DFT results

[LDA] perovskite-type BaTiO3 containing 1 K on Ba sites and 1 Nb on Ti sites per 8 formula units, single SQS realization, lattice and atoms fully relaxed at zero pressure, Cm, axes a_pc ≤ b_pc ≤ c_pc (remark: not checked against measurements; the cell is polar, so this may be a frozen ferroelectric's response; includes local shifts around the defects): point-charge polarization with formal ionic charges = 17.0 μC/cm2
[GGA-PBEsol] rutile cell of 8 TiO2 formula units with 2 Ti replaced with La and 1 O atom removed, lowest-energy configuration found, (101) film coherently strained to MoO2, space group P1, ideal rutile axes (remark: not checked against measurements; the rutile cell is probably only metastable; the rutile cell is partly reconstructed; for one orientation of the dopants; the film keeps a shear from its dopants' order; undoped rutile TiO2 comes out much too soft; includes local shifts around the defects): point-charge polarization with formal ionic charges = 10.0 μC/cm2
[r2SCAN+rVV10] perovskite-phase PbTiO3, film orientation: (110), biaxial strain: 0%, SG: P1, axes: pseudocubic, a ≤ b (remark: not checked against measurements; the cell is polar, so this may be a frozen ferroelectric's response): point-charge polarization with formal ionic charges = 53.2 μC/cm2
[LDA] rutile cell of 8 TiO2 formula units with 2 Ti replaced with Ga and 1 O atom removed, lowest-energy configuration found, (101) film coherently strained to IrO2, space group P1, ideal rutile axes (remark: not checked against measurements; for one orientation of the dopants; the film keeps a shear from its dopants' order; undoped rutile TiO2 comes out much too soft; includes local shifts around the defects): point-charge polarization with formal ionic charges = 11.4 μC/cm2